Computed values

r2SCAN run on In₂O₃ with an amorphous structure, O atom (bonded to 4 In at 2.08 to 2.29 Å) (the higher in coupling of 2 such), pristine, quenched model 6 (remark: such values missed their lab check; a learned potential made the glass) finished: nuclear quadrupole coupling constant C_Q of ¹⁷O = 2.28 MHz, quadrupolar asymmetry = 0.87
rev-vdW-DF2//r2SCAN+rVV10 run on H-covered AlN(0001)-2×2 with N adatoms, reaction GaCl3(g) + H* → GaCl2* + HCl(g) (exchange with a surface group; the molecule's Cl atom bonds to the surface group's H atom, and the rest of the molecule stays on the surface) at a surface N adatom, 1.00 nm² cell (remark: not checked against measurements) finished: adsorption energy of the reactant before it reacts (negative values mean binding) = -1.43 eV, E(separated products) − E(separated reactants) = 0.29 eV
r2SCAN run on beta-Ga₂O₃ (space group C2/m), Ir_Ga defect, 0 charge state, on the gallium site with 6 oxygen neighbors between 1.94 and 2.07 Å finished: q_Bader(O) averaged over 2 atoms 2.0 Å from the defect center = -1.21 e, q_Bader(O) averaged over 4 atoms 2.1 Å from the defect center = -1.20 e, q_Bader(Ga) averaged over 4 atoms 3.1 Å from the defect center = 1.99 e, Bader charge on a single Ga atom at 3.3 Å from the defect centre = 1.91 e, q_Bader(Ga) averaged over 3 atoms 3.4 Å from the defect center = 1.91 e, Bader charge on a single O atom at 3.4 Å from the defect centre = -1.29 e
HSE06-D3(BJ)//r2SCAN+rVV10 run on fluorinated (-111) surface of monoclinic HfO₂ with 18.3 F atoms per nm², etch step HCl(g) → Cl (on 1 Hf) + H (on 1 O), with the surface's Hf-F and Hf-F formed, and O-Hf and Hf-F parted (HCl splitting its H-Cl bond, starting over Hf and O), 1.31 nm^2 surface supercell (remark: not checked against measurements; a higher saddle may lie on the way; the saddle covers only a later part of the step; the surface is metastable, as it has a lower form) finished: intrinsic barrier from the adsorbed state = 1.12 eV, transition-state energy relative to the separated reactants = 0.69 eV, overall barrier (largest rise from any state to a later one) = 1.12 eV
LAK ΔSCF on r2SCAN geometries run on amorphous In-Ga-Zn oxide (In:Ga:Zn = 5:1:3), In atom (with a share of the trapped electrons; neighbours O at 2.10, 2.17, 2.21 and 2.33 Å; nearest metal In at 2.90 Å; 1.83 Å from the defect) at an O vacancy with one H 2.5 Å away (charge -1; as H on metal; the missing O was bonded to 3 In and 1 Zn; the metals nearest to the vacant site are In at 1.6 Å, In at 1.8 Å, Zn at 2.7 Å, In at 2.7 Å and In at 3.3 Å) (remark: not checked against measurements; a learned potential made the glass; metals trap two of the electrons, and in HSE06 such forms are almost never as stable as charge +1; without the cell's charged background, about 0.2 eV higher per unit of positive charge) finished: In 3d chemical shift in binding energy, referenced to the average of all In sites in the defect-free film = -0.29 eV
rev-vdW-DF2 with HSE06 band edges run on ordered Ga₀.₈₇₅Al₀.₁₂₅As (space group F-43m), Ag_Ga defect, ordered alloy, 24g site, 4 As nearest neighbours at a mean 2.46 Å, elemental reservoirs (remark: not checked against measurements) finished: ΔHf (EF = E_VBM + Eg/2) = 2.18 eV, ground-state defect charge for EF − EV = Eg/2 = -2 e
RPBE run on Hf impurity at the Sigma 11 (113) symmetric tilt boundary about [1-10] in fcc Cu, one impurity atom per 0.85 nm² (remark: the same calculation in r2SCAN missed its lab check) finished: segregation energy at the most stable site, relative to a substitutional site in bulk Cu (negative = favorable segregation) = -0.32 eV
HSE06//r2SCAN+rVV10 run on fluorinated rutile GeO2(110), with 5.6 terminal F and 5.6 bridging F per nm², after replacing 0.9 O per nm² by 2 F each, reaction O(surface) + F2(g) → 2 F(surface) + 1/2 O2(g), 1.07 nm² cell (remark: not checked against measurements; a rebuilt layer, which a real surface needn't reach; sensitive to the slab's thickness) finished: mean ΔE_rxn from zero up to this coverage = -3.03 eV
HSE06 run on 4H-SiC (space group P63mc), interstitial Al, 4H polytype, charge +1 (remark: from a small supercell, whose images affect the defect strongly) finished: separation between the aluminum atom and each of its 2 nearest silicon atoms = 2.35 Å, Al–Si bond-stretching stiffness for each of the 2 Si atoms closest to Al = 9.7 eV/Å², Al–Si distance (3rd to 4th nearest Si atoms) = 2.39 Å, Al–Si stretching force constant for the 3rd to 4th nearest Si atoms = 8.4 eV/Å², Al–Si distance (5th nearest Si atom) = 2.46 Å, bond-stretching force constant k between Al and its 5th closest Si atom = 6.3 eV/Å²
r2SCAN run on amorphous Ga-Zn oxide (Ga:Zn = 1:1), O atom (bonded to 2 Ga and 1 Zn; 3.68 Å from the defect) at interstitial H (charge -1; as a hydroxyl; nearest metals Zn at 2.3 Å, Zn at 2.4 Å, Ga at 2.6 Å, Zn at 2.9 Å and Ga at 2.9 Å) (remark: not checked against measurements; a learned potential made the glass; metals trap two of the electrons; includes a lasting rearrangement of the glass; without the cell's charged background, about 0.2 eV higher per unit of positive charge; with the core hole its sign may differ) finished: O 1s BE shift (initial state only) vs. mean O BE of the defect-free film = -0.18 eV, O 1s binding energy shift without final-state effects, relative to the same atom in the absence of the defect = -0.30 eV
PBEsol run on perovskite BaTiO3 with 4 Na for Ba and 4 Nb for Ti in 8 formula units, one quasi-random cell, stress-free, space group Cc, pseudocubic axes a ≤ b ≤ c, single domain at 0 K and fixed strain (remark: the same calculation in r2SCAN+rVV10 missed its lab check; the cell is polar, so this may be a frozen ferroelectric's response) finished: average static dielectric constant = 88.0, static relative permittivity along the a axis = 110, static dielectric constant along b = 76.9, zero-frequency relative permittivity for E ∥ c = 76.9
r2SCAN on HSE06 geometries run on baddeleyite (ZrO₂), Ge_Zr-Si_Zr, defect charge +1, electron spin 1/2, point symmetry ~C1 finished: total spin population on the Ge atoms = 0.00 electrons, total spin population on the O atoms = 1.03 electrons, total spin population on the Si atoms = -0.01 electrons, total spin population on the Zr atoms = -0.02 electrons
optB88-vdW//rev-vdW-DF2 run on SiH₃CH₃(ads) → SiH₂CH₃(ads) + H(ads) on C54 TiSi₂(111) (Si termination, CH₃CH(CH₃)O precoverage 4.4 nm⁻²), cell cross-section 1.36 nm^2 (remark: the same calculation in rev-vdW-DF2 missed its lab check on clean surfaces' barriers; the layer has a lower arrangement that the search missed; the saddle has no imaginary mode on a rigid slab; the surface itself rearranges; counts from the reactant's rearranged layer; the top may be too high, as its layer is in a higher form than the reactant's; the search may have missed a lower arrangement of the layer; a reactant or product has no intact minimum; it binds differently on the clean surface; the clean surface's value is doubtful) finished: TS energy shift, covered minus clean surface, gas-referenced = 1.27 eV
DD-PBE0 on HSE06 geometries run on α-Al2O3 (space group R-3c), vanadium (V, which isn't a vacancy) on Al's site, charge +1, spin 1/2, about C1 symmetry, nucleus: O with 3 Al at 1.87 to 2.01 Å and 1 V at 1.88 Å, 1.88 Å from the atom with the most spin finished: isotropic ¹⁷O HFCC = 2.17 MHz, anisotropic ¹⁷O hyperfine coupling constant b (A∥ = a + 2b) = -5.91 MHz, eQV_zz/h at the ¹⁷O nucleus = -1.96 MHz, spin density integrated over the atom's Voronoi cell = 0.020 electrons
PBEsol run on Si-site Mn at the (101) twin boundary in NiSi (MnP structure type), one impurity atom per 1.01 nm² (remark: not checked against measurements) finished: lowest segregation energy, referenced to a substitutional site in bulk NiSi (negative values favour segregation) = -0.34 eV
r2SCAN on HSE06 geometries run on diamond cubic Si, Au_Si-Feᵢ, charge -1, spin 2, about Cs symmetry, nucleus: Si with 3 Si at 2.34 to 2.39 Å, 1 Au at 2.44 Å and 1 Fe at 2.63 Å, 2.63 Å from the atom with the most spin, mean of 2 alike (remark: the ground state is unsure) finished: spin density integrated over the atom's Voronoi cell = 0.152 electrons
r2SCAN run on amorphous indium gallium oxide with an atomic In:Ga ratio of 1:1, Ga atom (bonded to 5 O; 3.75 Å from the defect) at an O vacancy (charge 0; the missing O was bonded to 2 In and 2 Ga; nearest metals Ga at 1.3 Å, In at 1.9 Å, In at 2.2 Å, Ga at 2.6 Å and Ga at 3.6 Å) (remark: not checked against measurements; a learned potential made the glass; with the core hole its sign may differ) finished: Ga 1s BE shift (initial state only) vs. mean Ga BE of the defect-free film = 0.10 eV, Ga 1s binding energy shift without final-state effects, relative to the same atom in the absence of the defect = -0.04 eV
LAK on r2SCAN+rVV10 geometries run on 2H-WS2 (P63/mmc) with Sb on 1% of the S sites (3.7×10²⁰ cm⁻³), bulk layered crystal, periodic array of neutral dopants, at the undoped r2SCAN+rVV10 lattice, no spin-orbit coupling (remark: the same calculation in HSE06 missed its lab check) finished: optical (conductivity) effective mass of holes = 0.741 m0, bare free-carrier plasmon energy = 0.827 eV
LAK on r2SCAN geometries run on amorphous Ga-Zn oxide (Ga:Zn = 1:2), Zn atom (bonded to 4 O and 1 H; to 4 O without the defect; 1.97 Å from the defect) at interstitial H (charge -1; as H on metal; nearest metals Zn at 1.6 Å, Zn at 1.7 Å, Zn at 2.0 Å, Zn at 2.7 Å and Zn at 3.4 Å) (remark: such values missed their lab check; a learned potential made the glass; usually not the lowest form at this charge) finished: QCC C_Q for Zn-67 = 19.9 MHz
r2SCAN+rVV10 run on hydroxylated anatase TiO2(001), with 4.7 terminal OH per nm², N atom (bonded to 2 C) of intact adsorbed 1,2,4-triazole, coverage 0.78 per nm² (remark: the real surface's full reconstruction is left out) finished: minimum N–C bond length = 1.33 Å, length of the longest nitrogen–carbon bond = 1.34 Å, Δz above the uppermost heavy atom of the adsorbate-free surface = 2.5 Å
r2SCAN run on ZrN (space group Fm-3m), in uniaxial strain normal to (100), lateral lattice held finished: bond distance r_Zr–N (bond with the largest elongation, ε_tensile = 0%) = 2.293 Å, bond distance r_Zr–N (bond with the largest elongation, ε_tensile = 1.2%) = 2.321 Å, bond distance r_Zr–N (bond with the largest elongation, ε_tensile = 3%) = 2.362 Å, bond distance r_Zr–N (bond with the largest elongation, ε_tensile = 6%) = 2.431 Å, bond distance r_Zr–N (bond with the largest elongation, ε_tensile = 9%) = 2.499 Å
rev-vdW-DF2 run on diamond(111), with one H on each top C atom, ordered monolayer of the alkyne C12H5F17 (C-H* + R-C≡CH → C-CH=CHR*, R = 1H,1H,2H,2H-perfluorodecyl), 3.65 molecules per nm², 2 per cell finished: n(gauche) for the tail bonds = 0 per cell, average number of bonds to the surface = 1 per molecule, mean bond length from the molecule's C to the surface's C = 1.54 Å
PBEsol ΔSCF on HSE06 geometries run on a-Al₂O₃/a-SiO₂ stack, O atom (bonded to 3 Al at 1.73 to 1.88 Å; 3.7 Å from the defect's centre; 5.4 Å into the amorphous Al2O3 from the other interface) at an O vacancy (charge 0; 4.4 Å into the amorphous Al2O3 from the interface) in a stack (remark: atoms' shifts narrowly missed their lab check; one small model of the interface; includes a wider rearrangement of the stack; atoms move off their sites) finished: O 1s core-level shift with respect to the mean binding energy in the interior of a-Al₂O₃ without the defect = -0.36 eV, O 1s initial-state shift with respect to the average binding energy in the interior of the amorphous Al₂O₃ without the defect = -0.36 eV, final-state contribution to the O 1s core-level shift relative to the mean line inside defect-free amorphous Al₂O₃ = 0.00 eV
r2SCAN+rVV10 run on BiSbTe₃ (space group P2/m), Si_Te defect, ordered alloy, Wyckoff 2n, coordinated by 1 Sb and 2 Bi at an average distance of 3.04 Å finished: Bader charge on Si for defect charge state q = 0 = -0.03 e, Bader charge on Si for defect charge state q = -2 = -0.15 e
ωB97M-V/SMD//B3LYP-D4 run on intermediate in the aqueous oxidation of the Si-C bond of Si(OSiH3)(OH)2-CH3 (a cluster model of a low-k organosilicate) by peracetic acid, 3 further explicit waters, etchant at 1 mol/L, multistep oxidation; at this point: adduct finished: Si-C Wiberg bond order (bond to the leaving group) = 0.78, IAO atomic charge at the Si centre = 1.77 e, partial charge on the leaving carbon from intrinsic atomic orbital analysis = -0.92 e
LDA on r2SCAN+rVV10 geometries run on capacitor at V = 0 (film: wurtzite Zn₀.₆₇Mg₀.₃₃O (0001), both electrodes: CoAl (001) with Al termination), 8 cation monolayers (ML), ordered zigzag-chain arrangement of the rarer cation, CsCl-type CoAl lattice-matched to the film by strain, one domain (remark: not checked against measurements; an interface reacted; sensitive to the k-mesh; carriers spilled into the film in r2SCAN+rVV10, so barriers and fields reflect a pinned band edge, not the interface) finished: out-of-plane E-field in the film (negative if depolarizing) = -1.2 MV/cm
DLPNO-CCSD(T)/CBS//B3LYP-D4 plus ωB97M-V/SMD solvation run on cleavage of the Si–O bond by H₃PO₄ in water for the SiF₃-OSiH₃ cluster model of SiO₂, cluster-continuum, 1 added explicit waters, etchant at 1 M, addition–elimination via an adduct (remark: this method missed its lab check; the change with temperature is unreliable) finished: log10 k (Eyring, per bond, k in s⁻¹, 80 °C, 1 M etchant) = 0.8, log10 k (Eyring, per bond, k in s⁻¹, 160 °C, 1 M etchant) = 1.1
binary-encounter-Bethe (BEB) theory on G0W0 levels//ωB97X-D3(BJ) run on gaseous InCl(NEt2), name: chloro(diethylamido)indium (remark: this method missed its lab check) finished: maximum total electron-impact ionization cross section = 22.5 Å²
DD-PBE0 on HSE06 geometries run on wurtzite GaN, Al_Ga-Ca_Ga, defect charge 0, electron spin 1/2, point symmetry ~C1 finished: total spin population on the Al atoms = 0.00 electrons, total spin population on the Ca atoms = 0.04 electrons, total spin population on the Ga atoms = -0.02 electrons, total spin population on the N atoms = 0.98 electrons
rev-vdW-DF2 run on AlClI adsorbed on Al/Cu-terminated η2-CuAl(001) (axes b < c < a) finished: nearest-neighbour distance from adsorbate Al to surface Al = 2.50 Å, shortest Al–Cu bond length between adsorbate and surface = 2.62 Å, shortest Cl–Al bond length between adsorbate and surface = 2.46 Å, shortest I–Al bond length between adsorbate and surface = 2.92 Å, intra-adsorbate Al–Cl bond length = 2.27 Å, intra-adsorbate Al–I bond length = 2.63 Å
binary-encounter-Bethe (BEB) theory on G0W0 levels//ωB97X-D3(BJ) run on gaseous As(NH2)(OtBu)2, name: aminobis(tert-butoxy)arsine (remark: not checked against measurements) finished: kiz (Maxwellian, Te = 2 eV) = 7e-16 m³/s, kiz (Maxwellian, Te = 3 eV) = 6e-15 m³/s, kiz (Maxwellian, Te = 5 eV) = 4.1e-14 m³/s, kiz (Maxwellian, Te = 10 eV) = 2.2e-13 m³/s
PBEsol run on α-cristobalite SiO2(101) with 4.9 single silanols per nm², band of the C-C stretch of CH bonded to two C and Hf (mixed with the bend of CH bonded to two C and Hf; C-C stretch of CH3 bonded to C; the higher in wavenumber of 2 such; one mode per cell) at the reacting site after the step O-H* + Hf(MeCp)2Me(OMe) → O-Hf(MeCp)Me(OMe)* + MeCpH, 1.6 nm² cell (remark: the product may have lower forms) finished: mean bond length ⟨r⟩ of the stretching bonds = 1.420 Å